KNa3Al4Ge4O16 (P21) / r2SCAN meta-GGA / conduction-band effective mass along b: 0.45 m_0 / effective electron mass m*e (⊥ to that direction): 0.46 m_0
LiGeF₃ (R3̄) / r²SCAN+rVV10 / electron effective mass in the ab plane: 0.80 m_0
SmRb₃Cl₆ (P2₁/c) / r²SCAN+rVV10 / conduction-band effective mass along b: 7.2 m_0 / electron effective mass along a direction 12° from the reciprocal axis c*: 10 m_0 / me* at 12° from a: 20 m_0
SnIn₂MgBr₆ (R3) / r²SCAN+rVV10 / electron effective mass in the ab plane: 0.67 m_0 / effective mass of electrons along the crystallographic c axis: 0.55 m_0
K2TlCrBr6 (P21/c) / r²SCAN+U+rVV10 / conduction-band effective mass along b: 9.4 m_0 / me* (15° from a*): 25 m_0
Co₂PbF₈ (I4̄2m) / r²SCAN+U / electron effective mass in the ab plane: 5.6 m_0
CuBaF₆ (P1̄) / r2SCAN meta-GGA / me* at 14° from [110]: 3.1 m_0 / me* at 14° from [101]: 8.3 m_0 / me* at 16° from [011]: 47 m_0
ZrNa₂SiO₅ (P2₁/c) / r2SCAN meta-GGA / effective electron mass at 9° to the c direction: 0.75 m_0 / conduction-band effective mass along b: 0.80 m_0 / me* (9° from a*): 0.88 m_0
MnAgK₃Cl₆ (R3̄c) / r²SCAN+U+rVV10 / electron effective mass in the ab plane: 0.51 m_0 / effective mass of electrons along the crystallographic c axis: 0.45 m_0
CuB4O7 (Cmcm) / r2SCAN meta-GGA / me* along a: 8.8 m_0 / effective mass of electrons along the crystallographic c axis: 9.9 m_0 / conduction-band effective mass along b: 24 m_0
Cu₂Yb₂O₅ (Pna2₁) / r2SCAN meta-GGA / conduction-band effective mass along b: 11 m_0 / effective mass of electrons along the crystallographic c axis: 40 m_0
CoSrO₃ (C222₁) / r²SCAN+U / conduction-band effective mass along b: 2.0 m_0 / me* along a: 2.2 m_0 / effective mass of electrons along the crystallographic c axis: 8.4 m_0